First-principles data

## HP1-silicon disulfide (space group P2<sub>1</sub>/c)
HSE06+D3 results
theoretical minimum direct band gap: 4.527 eV
harmonic average of the effective mass of holes over crystal directions: 1.564 m_0

## MgMnH6 (space group P312)
RPA@r2SCAN results
remark: not the ground state; doubtful: it includes the strain energy of another functional's geometry
ΔE<sub>f</sub>: 0.18 eV atom⁻¹